Calculated properties

Compound & Symmetry & System & Method & Remark & Result & measured \\
\hline
Mg$_{4}$CdZnO$_{6}$ & C2/m & neutral vacant Zn site (Va$_{\mathrm{Zn}}$), 48-atom cell & BLYP & doubtful: the moment doesn't fit the electron count, so bands are partly filled on this k-mesh & M$_{tot}$ per cell 1.893 μ_B; maximum local spin moment 0.131 μ_B & - \\
ScIn$_{2}$AlO$_{6}$ & C2/m & Mn replacing Sc (Mn$_{\mathrm{Sc}}$), 1 in 4 & EV93 & doubtful & calculated widest gap in the density of states around E$_{F}$ 1.082 eV & - \\
Zr4GaN2S & P-6m2 & Bi substituting for Zr (site 2 of 2), 1 in 16 & r2SCAN-L & doubtful: it includes the strain energy of another functional's geometry & substitution energy E$_{sub}$ 3.35 eV & - \\
Ba3Au8Sn3 & C2/m & Cu substituting for Au (8-fold site), 6.25% Cu & HSE06 & - & mean density of states in a window of roughly ±0.4 eV centred on E$_{F}$ 0.352 states/eV per atom & - \\
BaCoSe$_{2}$O$_{8}$ & C2/m & - & PET-OMat-S (machine-learned potential) & - & volume 16.0 A^3/atom & - \\
La$_{5}$In$_{3}$O & Fmmm & - & r²SCAN & - & cell parameter a 12.17 Å; b 12.17 Å; c lattice constant 15.01 Å & - \\
Mn$_{2}$FeSn & F$\bar{4}$3m & (110) face, 4.2 Å film & LDA & - & mean density of states in a window of roughly ±0.2 eV centred on E$_{F}$ 1.141 states/eV per atom; spin polarization near the Fermi level -51.09 %; maximum local spin moment 4.191 μ_B & - \\
BaGa$_{2}$Al$_{4}$ & - & (110)-oriented slab, about 9 Å thick (on the ordered crystal's own axes) & HSE06 & doubtful & mean density of states in a window of roughly ±0.2 eV centred on E$_{F}$ 0.293 states/eV per atom & - \\
SrZn$_{3}$ & Pmmn & - & r2SCAN+SOC & - & mean density of states in a window of roughly ±0.2 eV centred on E$_{F}$ 0.388 states/eV per atom & - \\
RhAl$_{3}$ & P6$_{3}$/mmc & - & WC & - & mean density of states in a window of roughly ±0.2 eV centred on E$_{F}$ 0.211 states/eV per atom & - \\
CdZn$_{3}$S$_{3}$Te & Cm & - & PET-MAD-S 1.6+D3(BJ) (machine-learned potential) & - & formation energy per atom -0.80 eV per atom & - \\
Al2Se3 & Imm2 & (110) surface, 18.1 Å film & HSE03 & - & calculated direct gap E$_{g}$,dir 2.768 eV & bulk Al2Se3 (defect wurtzite, P63mc): band gap 3.1 eV (300 K) \\